MoCl5 on Si-precovered Mo(321) (5.4 Si/nm²) (periodic surface cell of 1.11 square nanometres) was studied in rev-vdW-DF2 (remark: this method missed its lab check on clean surfaces; an adsorbed state may be short-lived; it may split as it lands; the clean surface was searched harder than the layer), where its change in adsorption energy from the clean surface (positive if weaker) equals 2.81 eV.

Within G0W0@ωB97X-D3(BJ)//ωB97X-D3(BJ), gaseous Ru(O2CH)2 (name: bis(formato)ruthenium) (remark: not checked against measurements) is found to have a binding energy of occupied level 7 (counted from the highest, with levels of like energy grouped) of 12.0 eV, a binding energy of occupied level 8 (counted from the highest, with levels of like energy grouped) of 12.6 eV, a binding energy of occupied level 9 (counted from the highest, with levels of like energy grouped) of 13.2 eV, a binding energy of occupied level 10 (counted from the highest, with levels of like energy grouped) of 13.5 eV, a binding energy of occupied level 11 (counted from the highest, with levels of like energy grouped) of 15.8 eV and a binding energy of occupied level 12 (counted from the highest, with levels of like energy grouped) of 16.0 eV.

Within r²SCAN ΔSCF, S_As-H_i in zinc blende gallium(III) arsenide (space group F-43m) (charge 0, atom: As with 4 Ga at 2.42 to 2.46 Å, 2.9 Å from the defect) (remark: such values missed their lab check; one k-point can split like atoms by about 0.3 eV) is found to have a core-level As 3d binding-energy shift (relative to the perfect crystal) of -0.13 eV, an initial-state part of the As 3d shift (relative to the perfect crystal) of -0.15 eV and a final-state (screening) part of the As 3d shift (relative to the perfect crystal) of 0.02 eV.

Within r²SCAN+rVV10, a free-standing HfO2 slab (parent phase: monoclinic P21/c, orientation: (111), cation layers: 6) (bare, 1 Al_Hf and 1 H_i per 49 Å² cell, dopant sites in the top cation layer) (remark: not checked against measurements) is found to have a mean change on doping in the bond vectors of cation layer 1 (counted from the face near the dopants) of 0.32 Å, a mean change on doping in the bond vectors of cation layer 2 (counted from the face near the dopants) of 0.08 Å, a mean change on doping in the bond vectors of cation layer 3 (counted from the face near the dopants) of 0.01 Å, a mean change on doping in the bond vectors of cation layer 4 (counted from the face near the dopants) of 0.01 Å, a mean change on doping in the bond vectors of cation layer 5 (counted from the face near the dopants) of 0.01 Å and a mean change on doping in the bond vectors of cation layer 6 (counted from the face near the dopants) of 0.00 Å.

An O atom (bonded to 1 In, 1 Ga and 2 Zn; 2.70 Å from the defect) at an O vacancy holding one H (charge +1; as H on metal; the missing O was bonded to 2 In and 2 Zn; nearest metals In at 1.8 Å, In at 2.1 Å, Zn at 2.4 Å, Zn at 2.7 Å and Zn at 2.9 Å) in In-Ga-Zn oxide (amorphous, 5:1:6 metal atomic ratio) was studied in r²SCAN (remark: not checked against measurements; a learned potential made the glass; includes a lasting rearrangement of the glass; without the cell's charged background, about 0.2 eV higher per unit of positive charge; with the core hole its sign may differ), where its initial-state O 1s binding-energy shift (relative to its element's mean in the defect-free film) equals 0.19 eV and its initial-state O 1s binding-energy shift (relative to the same atom without the defect) equals 0.35 eV.

SiH3Cl* → SiH3* + Cl* on the Si-terminated NiSi2(111) surface with 1.7 PF3/nm² preadsorbed (periodic surface cell of 1.15 square nanometres) was studied in harmonic transition-state theory on optB88-vdW//rev-vdW-DF2 (remark: the same calculation in rev-vdW-DF2 missed its lab check on clean surfaces' barriers; an adsorbed state may be short-lived; only an estimate, as no saddle converged), where its log10 of the backward rate constant in s⁻¹ (300 °C, per site at unit coverages) equals -1.7.

B interstitial migration in tungsten carbide (space group P-6m2) (path involves C kick-out, forming B_C) was studied in PBEsol on rescaled r²SCAN geometries (remark: not checked against measurements; a lower path may have been missed), where its migration barrier for diffusion in three dimensions (without zero-point energy) equals 5.59 eV and its migration barrier for diffusion in three dimensions (with zero-point energy from r2SCAN) equals 5.58 eV.

The W_In defect in InAl3P4 (space group P-43m) (chemically ordered alloy) was studied in G₀W₀@r²SCAN + r²SCAN relaxation energies (remark: spin-orbit coupling matters here, and is left out; less sure for a partly filled d or f shell; the host's gap may be too narrow; not converged with the cell's size; not checked against measurements), where its transition level above valence band (0/-1) equals 2.38 eV.

Within ωB97X-D3(BJ), the reactant-side complex (gas-phase ligand exchange, TiH3Cl + BH3 → TiH4 + BH2Cl) (in the singlet electronic state) is found to have an entropy at 298 K and 1 bar relative to the separated reactants of -143.9 J/(mol K), a Ti-B distance (additional bond between the two reactants) of 2.10 Å, a Ti-B Mayer bond order (additional bond between the two reactants) of 0.64, a Ti-H distance (additional bond between the two reactants) of 1.93 Å, a Ti-H Mayer bond order (additional bond between the two reactants) of 0.29 and a H-B distance (additional bond between the two reactants) of 1.27 Å.

Within ωB97X-D3(BJ), the gas-phase protolysis Ta(N(CH3)2)5 + CH3CH(CH3)OH → Ta(CH3CH(CH3)O)(N(CH3)2)4 + HN(CH3)2 is found to have an activation entropy at 298 K and 1 bar (from separated reactants, singlet path) of -219.3 J/(mol K) and a zero-point contribution to the activation enthalpy (from separated reactants, singlet path) of 2.4 kJ/mol.

initially bare Si0.5Ge0.5(100), with buckled dimers (p(2×2)), after adsorbing 0.8 O per nm² (1.23 nm² cell) was studied in rev-vdW-DF2//r²SCAN+rVV10 (remark: a rebuilt layer, which a real surface needn't reach; one random arrangement of the alloy; r2SCAN+rVV10 missed its lab check on level shifts), where its shift of the vacuum level from the unmodified surface (against the potential deep in the slab) equals 0.01 eV.

the reaction AlH3(N(CH3)3)* → AlH3* + N(CH3)3* on Al-terminated RuAl(100) precovered with 1.9 dmbd per nm² (1.61 nm² cell, dmbd: 2,3-dimethylbutadiene) was studied in rev-vdW-DF2 (remark: this method missed its lab check on clean surfaces' barriers; only an estimate, as no saddle converged; the clean surface's cell may differ in width), where its energy of the transition state less that on the clean surface, both relative to the gas equals 0.36 eV.

Within ωB97M-V//ωB97X-D3(BJ), gaseous La(NH2)(NEtMe)2 (name: amidobis(ethylmethylamido)lanthanum) is found to have a change in the cation's energy on relaxing from the neutral's geometry of -0.65 eV and a change in the anion's energy on relaxing from the neutral's geometry of -0.09 eV.

Se on O's site in alpha-TeO2 (space group P41212) was studied in HSE (remark: a further charge may be stable), where its highest stable charge equals 4 e and its lowest stable charge equals -2 e.

the aqueous conversion of [WO2(C2H4NO2)(OH)2]⁻ (distorted octahedral, singlet, ligand bound by 1 O on N and 1 carbonyl O, protonated at amide N) to [WO2(C2H3NO2)(OH)]⁻ (trigonal bipyramidal, singlet, ligand bound by 1 O on N and 1 carbonyl O) (balanced by liquid water; ligand, in any protonation state: acetohydroxamate) was studied in PBE0-D3(BJ)/SMD//B3LYP-D4 with no outer waters (remark: not checked against measurements), where its standard Gibbs energy change at 25 °C equals 7.0 kJ/mol.

Ga on Hf's site next to N on O's site in HfZrO4 (space group Pc) (polar orthorhombic phase, Hf and Zr in alternate (001) planes, charge +1, spin 1/2, on the O site with 2 Hf and 1 Zr at a mean 2.11 Å, about C1 symmetry, nucleus: Ga with 4 O at 1.86 to 2.15 Å and 1 N at 1.92 Å, part of the defect, 1.92 Å from the atom with the most spin) was studied in r²SCAN on HSE06 geometries (remark: the isotropic part lacks core polarization; in a test radical the isotropic part was over 25% off the all-electron value), where its isotropic ⁶⁹Ga hyperfine coupling a equals -174 MHz and its axial ⁶⁹Ga hyperfine coupling b (A∥ = a + 2b) equals 3.23 MHz.

An O atom (bonded to 3 In, 1 Ga and 1 Zn; 2.48 Å from the defect) at an O vacancy with one H 2.3 Å away (charge +1; as H on metal; the missing O was bonded to 1 In, 1 Ga and 2 Zn; the metals nearest to the vacant site are Ga at 2.0 Å, Zn at 2.2 Å, Zn at 2.4 Å, In at 3.0 Å and Ga at 3.1 Å) in amorphous InGaZnO4 was studied in LAK on r²SCAN geometries (remark: such values missed their lab check; a learned potential made the glass), where its quadrupole coupling C_Q of ¹⁷O equals 2.20 MHz.

Within HSE06 on r²SCAN geometries, a Zn atom (bonded to 4 O at 1.90 to 2.09 Å) in amorphous Ga-Zn mixed oxide with a molar Ga-to-Zn ratio of 1:2 (pristine, quenched model 7) (remark: such values missed their lab check; a learned potential made the glass) is found to have a quadrupole coupling C_Q of ⁶⁷Zn of 36.8 MHz.

Within PBEsol on HSE06 geometries, N_O-Li_i in baddeleyite-type hafnia (charge -1, spin 1/2, on the O site with 4 Hf at a mean 2.20 Å, about C1 symmetry, nucleus: O with 4 Hf at 2.10 to 2.27 Å, 2.22 Å from the atom with the most spin) (remark: this charge is never the stable one) is found to have an isotropic ¹⁷O hyperfine coupling a of -4.62 MHz, an axial ¹⁷O hyperfine coupling b (A∥ = a + 2b) of -6.89 MHz and a net spin on the atom (in its Voronoi cell) of 0.073 electrons.

Within r²SCAN, an O atom (bonded to 1 In and 3 Zn; 2.79 Å from the defect) at an O vacancy with one H 4.0 Å away (charge -1; as H on metal; the missing O was bonded to 4 Zn; the metals nearest to the vacant site are In at 1.9 Å, Zn at 2.0 Å, Zn at 2.0 Å, Zn at 2.0 Å and In at 3.2 Å) in amorphous In-Zn mixed oxide with a molar In-to-Zn ratio of 1:5 (remark: such values missed their lab check; a learned potential made the glass; it may ionize in a larger cell; metals trap two of the electrons, and in HSE06 such forms are almost never as stable as charge +1) is found to have a quadrupole coupling C_Q of ¹⁷O of -2.20 MHz and a field-gradient asymmetry η of 0.89.

Within rev-vdW-DF2, the reaction Hf(cyclo[CCHCHCHCH])(Cp)* → Hf(Cp)* + cyclo[CCHCHCHCH]* on Hf/N-terminated HfN(100) (remark: this method missed its lab check; DFT didn't follow the whole path) is found to have an activation barrier from the adsorbed reactant of 1.67 eV.

substitutional Zn on an Al site near the amorphous Al2O3/amorphous InGa3Zn2O8 interface (at a depth of 0.7 Å in amorphous Al2O3 from interface 1, 6-fold coordinated by O) was studied in HISS (remark: one site in one model; the glass itself may hold the carrier; involves a charge at which the stack's own anions bond to each other; not converged with the cell's size; the same calculation in HSE06 missed its lab check), where its transition level above valence band of amorphous InGa3Zn2O8 (+1/0) equals 0.98 eV.

the reaction Rh(EtCp)(chd)* + O* → Rh(cyclo[CH2CHCHCHCHCH])(EtCp)* + OH* on Rh(100) (chd: 1,3-cyclohexadiene) was studied in rev-vdW-DF2 (remark: this method missed its lab check), where its activation barrier from the separately adsorbed reactants equals 1.55 eV.

Within rev-vdW-DF2, the reaction AlCpI2* → AlI2* + (Cp)* on Al-terminated D023-ZrAl3(110) is found to have a Al-C distance in the transition state (breaking bond) of 2.36 Å, a magnitude of the transition state's imaginary frequency (rigid slab) of 15 cm-1, a net Bader charge on the adsorbate in the transition state of -1.28 e and a zero-point correction to the forward barrier of -0.03 eV.

LaLuO3 perovskite ((110) epilayer, biaxial strain 0%, SG P-1, pseudocubic a ≤ b, single domain, T = 0 K, const. strain) was studied in GGA-PBEsol (remark: not checked against measurements), where its mean static permittivity equals 31.9, its static permittivity normal to the film equals 33.8, its static permittivity along a equals 28.8, its static permittivity along b equals 38.0 and its static permittivity along c equals 29.0.

palladium monosilicide (space group Pnma) was studied in PBEsol on rescaled r²SCAN geometries (remark: not checked against measurements), where its bulk ballistic conductance per area at 300 K (along [010]) equals 0.499 ×10¹⁵ S/m².

One impact of a neutral 50 eV Ar atom on Si–H- and NH-bearing β-Si3N4(0001) (6.0 and 6.0 per nm² respectively) (normal incidence aimed 0.10 Å from H and 0.53 Å from N, these being 0.6 Å above and 0.2 Å below the top respectively, slab at 0 K) was studied in r²SCAN (remark: not checked against measurements; a longer run might end differently; one trajectory, not a mean), where its lasting energy change (of the relaxed slab and whatever left it, at rest, over the untouched slab and the free projectile) equals 9.76 eV.

Within ωB97M-V/SMD//B3LYP-D4, Si–Ge bond cleavage in SiH2(OH)-GeH3 (a cluster model of SiGe) by F⁻ in aqueous solution (3 additional explicit H₂O, etchant at 1 mol L⁻¹, associative reaction path) (remark: this method missed its lab check; no saddle was found, so a constrained structure stands in for it) is found to have a Gibbs energy of the first transition state relative to the separated reactants (Si-F forms, 25 °C) of 31.6 kJ/mol.

Within RPBE, Mg_B-H_i in h-boron nitride (space group P63/mmc) (at the experimental lattice parameters, q = +1, point group C1, nearly Cs) is found to have a bond length H-N (at the defect) of 1.021 Å and a distance H···N (to the nearest acceptor that the defect's H faces) of 2.195 Å.

Within rev-vdW-DF2, Ir(cod)Cp adsorbed on Ir(211) precovered with 5.5 H per nm² (1.82 nm² cell, cod: 1,5-cyclooctadiene) is found to have a shortest bond from adsorbate Ir to surface Ir of 2.64 Å, a shortest bond from adsorbate C to surface Ir of 2.12 Å, a longest Ir-C bond length within the adsorbate of 2.22 Å and a longest C-C bond length within the adsorbate of 1.55 Å.

The reaction Si-O + CH3OH → Si-OCH3 + H-O of one molecule with one Si-O bond in a-La2Si2O7 (one reaction site chosen for a low transition state: 1.62 Å bond, attacked Si 4-fold coordinated by O, leaving O linked to 1 Si and 2 La, making angles of 85° and 125° with the bond) was studied in rev-vdW-DF2 on r²SCAN+rVV10 geometries (remark: barely checked against measurements; a learned potential made the glass; other bonds change too; probably about 0.2 eV too low, to judge by coupled cluster on molecules; the search is unsure in glasses with a metal), where its transition-state energy (relative to the free gas and the empty glass) equals 0.08 eV.

Within RPBE//r²SCAN+rVV10, the etch step *ZnF2 + *O + HF(g) + H2O(g) → *ZnF2-F + *O-H + H2O(g), where F is shared with Zn and Zn (HF splitting its H-F bond over ZnF2 and O, with H2O as the proton's relay) on fluorinated wurtzite ZnO(0001), with 5.6 bridging F per nm² (in-plane supercell area: 1.08 nm2) (remark: not checked against measurements; a higher saddle may lie on the way; other bonds change too; the barrier may be largely the molecule's release from another site; the polar slab has an unscreened field) is found to have an overall barrier (largest rise from any state to a later one, desorption included) of 1.41 eV.